Calculated properties

Task: estimate the DFT-r2SCAN result for In4AlPN4 [Imm2].
Answer: average distance between N and its 4 nearest neighbours 2.150 Å